Formula  Space group  System  experimental value  Theory  Remark  ΔH_f [eV per atom]
ZrGeSi₄N₈  P1  -  -  PBE  doubtful  -0.79
ScGaO₃  R3c  -  -  PBE  -  -2.64
aluminium nitride  -  -  formation enthalpy -318.4 kJ/mol (wurtzite, 300 K)  PBEsol  doubtful: it includes the strain energy of another functional's geometry  -1.49
Ga₅P₄As  R3m  -  -  PBE  -  -0.41
ScNbSe2Te2  Pmn21  sheet, 1 layer  -  rVV10  doubtful: it includes the strain energy of another functional's geometry  -0.70
WReS₂Te₂  Pm  -  -  r2SCAN+rVV10  doubtful: it includes the strain energy of another functional's geometry  -0.28
BeTa3Ga  Cmmm  -  -  PBE  doubtful: it includes the strain energy of another functional's geometry  -0.22
NiCuAl  I4mm  -  -  PBE  -  -0.33
Hf₂TiSe₆  C2/m  -  -  rev-vdW-DF2  -  -1.27
InSbTe3  R3m  sheet, 1 layer  -  PBEsol+D3(BJ)  doubtful: it includes the strain energy of another functional's geometry  -0.02
Sc₂SeTe₂  R-3m  sheet, 1 layer  -  PBE+D3(BJ)  -  -1.26
Hf₃ZrS₈  P2/m  sheet, 1 layer  -  rev-vdW-DF2  doubtful: it includes the strain energy of another functional's geometry  -1.68